We ran HSE06 hybrid DFT on V_N near the HfO2/GaN(0001) interface (d = 1.5 Å from interface 1 into GaN, (0001) Ga-face of GaN abutting HfO2, NN: 4 Ga) (remark: one site in one model; one charge is only metastable; not converged with the cell's size; this method missed its lab check; includes rebonding) and found that its vertical transition level relative to the valence band maximum of GaN, q = -2 → -3 is 4.33 eV, its Franck-Condon shift in the final state of the -2 → -3 charge transition is 0.58 eV, its vertical transition level relative to the valence band maximum of GaN, q = -3 → -2 is 2.88 eV, its Franck-Condon shift in the final state of the -3 → -2 charge transition is 0.88 eV and its total mass-weighted displacement, -2/-3 is 11.2 amu^½ Å.
We ran PBEsol on HSE06 geometries on Fe_i in Ge-I (at the measured lattice, charge +1, spin 3/2, about C3v symmetry, nucleus: Ge with 4 Ge at 2.44 to 2.45 Å, 4.73 Å from the atom with the most spin, mean of 3 alike) and found that its net spin within the atom's Voronoi cell is 0.006 electrons.
We ran r2SCAN ΔSCF on a Ga atom (neighbours O at 1.87, 1.89, 1.95 and 1.98 Å; H at 1.93 Å; nearest metal In at 3.03 Å; 1.93 Å from the defect) at an O vacancy with one H 2.6 Å away (charge -1; as H on metal; the missing O was bonded to 3 In and 1 Ga; the metals nearest to the vacant site are In at 1.7 Å, Ga at 2.2 Å, In at 2.2 Å, Ga at 2.5 Å and Ga at 3.5 Å) in amorphous In-Ga oxide (In:Ga = 2:1) (remark: not checked against measurements; a learned potential made the glass; metals trap two of the electrons, and in HSE06 such forms are almost never as stable as charge +1; without the cell's charged background, about 0.2 eV higher per unit of positive charge) and found that its Ga 2p core-level shift (CLS) from the mean Ga binding energy in the pristine film is 0.17 eV.
When the dissociation of adsorbed HI into adsorbed H and I on Ru(0001) with 11.8 preadsorbed F atoms per nm² (simulation cell of 1.02 nm² in the surface plane) is calculated with harmonic transition-state theory on optB88-vdW//rev-vdW-DF2 (remark: the same calculation in rev-vdW-DF2 missed its lab check on clean surfaces' barriers; any barrier to entering the layer is left out), the log10 of the reactive sticking coefficient at 300 °C, neglecting site blocking by the layer is -2.6.
We ran r2SCAN meta-GGA on O interstitial near the amorphous HfO2/amorphous InGaZn4O7 interface (0.5 Å inside a-InGaZn4O7 from interface 1, coordinated by 2 O (q = +2) or by 2 Hf and 1 Zn (q = -2)) (remark: one site in one model; shallow levels aren't counted; includes a wider rearrangement of the stack; the defect moves or rebonds away from this site; its depth differs with its charge) and found that its preferred charge state for a Fermi level at the valence band top of amorphous InGaZn4O7 is 2 e and its equilibrium defect charge in the n-type limit, EF = EC of amorphous InGaZn4O7 is -2 e.
When one impact of a neutral 50 eV Ar atom on hydroxylated monoclinic HfO2(-111), with 2.3 terminal OH, 2.3 bridging OH and 2.3 H2O per nm² (incident along the normal, on a line that passes 1.16 Å from H 0.2 Å above the top and 1.18 Å from O 0.3 Å below the top, slab at 0 K, depths below the host's highest atom, negative above it) is calculated with r2SCAN molecular dynamics (remark: one trajectory, not a mean), the projectile depth position (t = 176.5 fs) is -4.27 Å.
When C_i in Ge4SeS3 (P-1, no. 2) (chemically ordered alloy) is calculated with DD-RSH-CAM (remark: a lower state may be missing; a further charge may be stable; this method missed its lab check), the most positive stable charge is 2 e and the q_min (lowest stable charge state) is -2 e.
We ran DFT-LDA on polar orthorhombic Hf0.25Zr0.75O2 (space group 29) with cation-site Ba at 3.12% and compensating O vacancies on 1.56% of the O sublattice (cell relaxed to zero stress, single Zr24Hf7BaO63 SQS, lowest-energy polarization inversion path found with no imposed uniformity, 32 f.u.) (remark: not checked against measurements) and found that its energy barrier to polarisation reversal, ΔEb is 49.4 meV per formula unit.